First-principles data

HSE06 run on Ge5Te4S in Imm2 finished: computed band gap = 0.6 eV
r2SCAN run on Lu2AgO3(OH) in P21/m finished: computed band gap = 3.1 eV
HSE06 run on yttrium aluminum oxide (Y3AlO6) in Cmc21 finished: computed band gap = 6.1 eV
HSE06 run on Ag2CdSiTeSe3 in Cm finished: computed band gap = 1.2 eV
HSE06 run on lead tantalum oxide (Pb2Ta2O7) in C2 finished: computed band gap = 3.8 eV
r2SCAN run on Cs-Zr-Al-Bi compound Cs2Zr11Al3Bi2 in I4/mmm finished: computed band gap = 0.0 eV
HSE06 run on H2Si2O3 in R3m finished: computed band gap = 8.1 eV
HSE06 run on Sr3Yb2As3 in P63/mcm finished: computed band gap = 0.1 eV
HSE06 run on praseodymium aluminum oxide (PrAlO3) in Pm-3m (remark: 4f levels left out) finished: computed band gap = 4.3 eV
HSE06 run on sodium lanthanum titanium oxide (NaLaTi2O6) in R32 finished: computed band gap = 3.6 eV
an optimally tuned hybrid with spin-orbit coupling run on barium beryllium oxide (BaBe2O3) in Cmcm finished: computed band gap = 8.1 eV
HSE06 run on KNaAl2Te2S2 in C2/c finished: computed band gap = 2.9 eV
an optimally tuned hybrid with spin-orbit coupling run on BaCaTe2 in R-3m finished: computed band gap = 2.5 eV
r2SCAN run on lanthanum cerium oxide (LaCeO2) in C2/m finished: computed band gap = 0.0 eV
r2SCAN run on Na2BaCrO5 in I4/mcm finished: computed band gap = 0.0 eV
HSE06+D3 run on NaCu2AsS4 in I-42m finished: computed band gap = 2.3 eV